Compound  Space group  Case  Method  Result
Zr₂CuAs₃  P-4m2  -  BEEF-vdW  volume per atom 18.9 Å³ per atom
Na₂LiRhH₆  P-3m1  -1.6% biaxial strain parallel to (0001)  PET-MAD-S 1.6 (machine-learned potential)  strain energy per atom 1.200 meV atom⁻¹; half-trace of the in-plane stress tensor (compression negative) -1.111 GPa